Ru2Si in P63/mmc
functional: LAK
remark: doubtful: it includes the strain energy of another functional's geometry
formation enthalpy: -0.12 eV/atom

C<sub>8</sub>H<sub>10</sub>N<sub>2</sub>Se<sub>6</sub> in P1, no. 1
functional: LDA
remark: doubtful: it includes the strain energy of another functional's geometry
formation enthalpy: 0.14 eV/atom

Ag<sub>8</sub>Ta in I4/mmm, no. 139
functional: LAK
remark: doubtful: it includes the strain energy of another functional's geometry
formation enthalpy: 0.31 eV/atom

SeOF2 in Pca21
functional: rev-vdW-DF2
formation enthalpy: -1.43 eV/atom

CdMg<sub>4</sub>S<sub>6</sub>Sn in P2/m, no. 10
functional: HSE
formation enthalpy: -1.19 eV/atom

Mo<sub>2</sub>SSe<sub>3</sub> in Pmn2<sub>1</sub>, no. 31
functional: LDA
remark: doubtful: it includes the strain energy of another functional's geometry
formation enthalpy: -0.80 eV/atom

BaPbTi2O6 in Amm2
functional: r²SCAN
formation enthalpy: -3.01 eV/atom

La<sub>2</sub>NbO<sub>8</sub>Ta in P2, no. 3
functional: MACE-MPA-0 (machine-learned potential)
formation enthalpy: -3.35 eV/atom

ZnSnN2 in P21/c
functional: SevenNet-0+D3(BJ) (machine-learned potential)
formation enthalpy: -0.03 eV/atom

Mg<sub>2</sub>Se<sub>5</sub>Sn<sub>4</sub>Te in P3m1, no. 156
functional: r²SCAN
formation enthalpy: -0.66 eV/atom

Al<sub>5</sub>Co<sub>4</sub>Mn in P4/mmm, no. 123
functional: OFR2
remark: doubtful: it includes the strain energy of another functional's geometry
formation enthalpy: -0.55 eV/atom

In3VO7 in R3m
functional: r²SCAN
formation enthalpy: -2.05 eV/atom

In<sub>7</sub>Zn<sub>5</sub> in Pmm2, no. 25
functional: r²SCAN+SOC
formation enthalpy: 0.11 eV/atom

Li<sub>8</sub>O<sub>8</sub>PbSn in Amm2, no. 38
functional: GGA-PBEsol
formation enthalpy: -1.80 eV/atom

Co<sub>4</sub>FeSn<sub>5</sub> in P4/mmm, no. 123
functional: GGA-PBEsol
formation enthalpy: 0.10 eV/atom

GeNa<sub>2</sub>SnZn<sub>2</sub> in P-6m2, no. 187
functional: PBEsol+SOC
formation enthalpy: -0.05 eV/atom

Ba<sub>6</sub>Bi<sub>3</sub>O<sub>2</sub> in I4/mmm, no. 139
functional: r²SCAN
formation enthalpy: -1.75 eV/atom

NaBe4As3 in P4/mmm
functional: GGA-PBEsol
formation enthalpy: -0.20 eV/atom

CoCu<sub>4</sub>Nb in F-43m, no. 216
functional: PET-OMat-S (machine-learned potential)
formation enthalpy: 0.10 eV/atom

Ta2Ru7Co in P3m1
functional: r²SCAN
formation enthalpy: 0.08 eV/atom

ClN<sub>3</sub>O<sub>3</sub>Ru in P6<sub>3</sub>mc, no. 186
functional: r²SCAN+D3(BJ)
formation enthalpy: -0.19 eV/atom

Co<sub>3</sub>MnSe<sub>2</sub>Te<sub>2</sub> in Cmm2, no. 35
functional: GGA-PBEsol
formation enthalpy: -0.14 eV/atom

IrMgSc<sub>2</sub> in P4/mmm, no. 123
functional: mBEEF
formation enthalpy: -0.56 eV/atom

WGaI6 in F-43m
functional: HSE
formation enthalpy: -0.11 eV/atom

rutile-type O<sub>2</sub>Zr in P4<sub>2</sub>/mnm, no. 136
functional: GGA-PBEsol
formation enthalpy: -3.49 eV/atom
lab value: O2Zr (monoclinic, P21/c): formation enthalpy -1080 kJ/mol (298 K)

Cd<sub>3</sub>S<sub>2</sub>Te in Cc, no. 9
functional: r²SCAN
formation enthalpy: -0.70 eV/atom

AlAu<sub>3</sub> in Immm, no. 71
functional: r²SCAN+rVV10
formation enthalpy: -0.22 eV/atom

C<sub>10</sub>H<sub>4</sub>N<sub>4</sub>S<sub>4</sub> in P2<sub>1</sub>/c, no. 14
functional: SCAN+rVV10
remark: doubtful: it includes the strain energy of another functional's geometry
formation enthalpy: 0.09 eV/atom

S<sub>2</sub>ScSr in R-3m, no. 166
functional: SCAN
formation enthalpy: -2.22 eV/atom

Fe<sub>3</sub>Zn in Immm, no. 71
functional: MACE-MPA-0 (machine-learned potential)
formation enthalpy: 0.04 eV/atom

AgCdPS4 in I-4
functional: GGA-PBEsol
formation enthalpy: -0.34 eV/atom

Ag2HgGeTe2S2 in C2
functional: r²SCAN
formation enthalpy: -0.19 eV/atom